First-principles data

Formula	System	Method	Log10 of the forward rate constant in s⁻¹ (200 °C)	Log10 of the forward rate constant in s⁻¹ (300 °C)	Log10 of the forward rate constant in s⁻¹ (400 °C)	Log10 of the backward rate constant in s⁻¹ (300 °C, per site at unit coverages)
the reaction Zn(iPr-amd)* → Zn* + iPr-amd* on Co(0001)	iPr-amd: N,N'-diisopropylacetamidinate	harmonic transition-state theory on RPBE//rev-vdW-DF2	3.2	4.7	5.8	3.8